| Crystal | Symmetry | System | Functional | Remark | Result |
|---|---|---|---|---|---|
| a free-standing (101) film of 5 cation layers cut from tetragonal (P42/nmc) HfO2 | - | indexed on a 3.6 × 3.6 × 5.2 Å cell, with 6 H2O taken up on each face per 45 Å² cell | PBEsol on r2SCAN+rVV10 geometries | not checked against measurements; some molecules are loosely bound and turn easily; sensitive to the arrangement of H | magnitude of the vacuum potential step across the slab 0.01 eV |
| gas-phase dissociation InH2(OSiMe3)⁻ → InH(OSiMe3)⁻ + H | - | - | ωB97M-V//ωB97X-D3(BJ) | not checked against measurements | dissociation energy (T = 0 K) 1.79 eV |
| indium gallium zinc oxide (InGaZnO4) | P2/m | Mg_{Zn}–Si_{Ga} center, Ga and Zn ordered in rows, charge +1, C1 symmetry, local vibrational mode: the 4th highest of 4 | r2SCAN | its lab check passed, but had no case like this | ²⁸Si→³⁰Si isotope shift of the harmonic frequency for the defect's Si atom -6.5 1/cm |
| gas-phase reaction MoF → Mo + F | - | - | ωB97M-V//PBE0-D3(BJ) | - | bond dissociation enthalpy, ΔH_298 472.6 kJ mol⁻¹; ΔG_rxn at 298 K and 1 bar 445 kJ mol⁻¹; ΔG_rxn at 500 K and 1 bar 425 kJ mol⁻¹; ΔG_rxn at 700 K and 1 bar 406 kJ mol⁻¹ |
| reaction H2* → 2 H* on Ru(0001) precovered with 1.3 chd per nm² | - | 1.59 nm² cell, chd: 1,3-cyclohexadiene | harmonic transition-state theory on rev-vdW-DF2 | this method missed its lab check on clean surfaces' barriers; the search may have missed a lower arrangement of the layer | log10(k_1/s⁻¹), forward step, T = 200 °C 12.7; log10(k_1/s⁻¹), forward step, T = 300 °C 12.8; log10(k_1/s⁻¹), forward step, T = 400 °C 12.9; base-10 logarithm of the per-site reverse rate constant in s⁻¹ at 300 °C and unit coverages 7.2; log10(reaction probability per collision from the gas) at 300 °C, site blocking by the layer ignored 0.0 |
| amorphous GaZnO_x (Ga/Zn = 1/2) | - | O atom (bonded to 2 Ga; 3.84 Å from the defect) at interstitial H (charge +1; as a hydroxyl; nearest metals Zn at 2.5 Å, Zn at 2.7 Å, Zn at 2.8 Å, Ga at 2.8 Å and Ga at 3.1 Å) | LAK on r2SCAN geometries | such values missed their lab check; a learned potential made the glass; includes a lasting rearrangement of the glass; the sign means little, as η is near 1 | nuclear quadrupole coupling constant C_Q of ¹⁷O -4.37 MHz |
| the Σ9 (111)/(-1-15)[1-10] asymmetric tilt grain boundary in CsCl-type RhAl | - | - | LAK + Landauer transport | the same calculation in r2SCAN missed its lab check on pure metals' clean boundaries; may not be converged | area-specific resistance 7.38 fΩ m²; average probability that an electron coming from the (111) grain is reflected 74.8 %; average probability that an electron coming from the (-1-15) grain is reflected 76.7 %; Landauer–Büttiker conductance per unit area 0.1027 ×10¹⁵ S/m² |
| an isolated pair of neutral Si and Rh atoms | - | lowest electronic state found | scalar-relativistic r2SCAN | - | relative energy E_rel of the second-lowest vs. the lowest electronic configuration found at 1.8 Å 0.95 eV; relative energy E_rel of the second-lowest vs. the lowest electronic configuration found at 2 Å 0.55 eV |